First-principles data

(11-20)-oriented Ca<sub>2</sub>Cl<sub>3</sub>Br surface (P-6m2), 11.8 Å film / r²SCAN / ionization energy 6.52 eV
(100)-oriented HfTiN<sub>2</sub> surface (P4/nmm), 7.8 Å film / rev-vdW-DF2 / D(E) averaged from about 0.2 eV below to about 0.2 eV above E<sub>F</sub> 0.531 states/eV per atom
Cd<sub>5</sub>STe<sub>4</sub> (Imm2) / LDA / cell volume per atom 31.5 A^3/atom
TaMoS<sub>3</sub>Te (P3m1), P incorporated on the S sublattice (PS) (site 3 of 3), 1 in 12 / r2SCAN+D3(BJ) / D(E) averaged from about 0.4 eV below to about 0.4 eV above E<sub>F</sub> 0.353 states/eV per atom
Ga<sub>4</sub>Te<sub>3</sub>SSe<sub>2</sub> (P1) / MACE-MPA-0 (machine-learned potential) / cell volume per atom 29.4 A^3/atom
(110)-oriented rock-salt NiH surface, 21.1 Å film / revPBE / γ<sub>surf</sub> 1.60 J/m^2
(100)-oriented AgInBi surface (Imm2), 8.0 Å film / PBEsol / work function φ 4.08 eV
Ti<sub>4</sub>GaAlC<sub>2</sub> (P-6m2), neutral interstitial N (N<sub>i</sub>), 32-atom cell, from the pure elements / PET-OMAD-S (machine-learned potential) / defect formation energy -1.38 eV
(001)-oriented ZrSi2-type HfGe<sub>2</sub> surface, 3.8 Å film / PBE / γ<sub>surf</sub> 1.24 J/m^2
Sc<sub>3</sub>CuS<sub>3</sub>TeSe (P-6) / MS2 (remark: doubtful: it includes the strain energy of another functional's geometry) / formation energy -1.16 eV atom⁻¹
rhombohedral Sb, neutral interstitial N (N<sub>i</sub>), 32-atom cell / LDA / D(E) averaged from about 0.4 eV below to about 0.4 eV above E<sub>F</sub> 0.281 states/eV per atom
Ga<sub>4</sub>Al<sub>2</sub>P<sub>5</sub>N (C2) / PBEsol (remark: doubtful) / ε<sub>s</sub> 13.0